DFT results

[r2SCAN on HSE06 geometries] diamond cubic Si, bismuth-carbon pair (Bi_Si–C_Si), charge 0, spin 1/2, about C3v symmetry, nucleus: Si with 4 Si at 2.35 to 2.36 Å, 9.35 Å from the atom with the most spin, mean of 3 alike (remark: rough, as it's sensitive to the k-mesh; the isotropic part lacks core polarization): isotropic part of the ²⁹Si hyperfine tensor = -11.8 MHz, b(²⁹Si) (A∥ = a + 2b) = -0.18 MHz
[hybrid DFT (HSE06)] 4H-SiC (P63mc), Sc on Si's site next to Si on C's site, 4H polytype, charge 0, spin 1/2, on the quasi-cubic site of C and the quasi-cubic site of Si, about C3v symmetry, nucleus: Si with 4 C at 1.88 to 1.96 Å, 6.77 Å from the atom with the most spin (remark: the isotropic part lacks core polarization): isotropic part of the ²⁹Si hyperfine tensor = -10.8 MHz, b(²⁹Si) (A∥ = a + 2b) = -1.28 MHz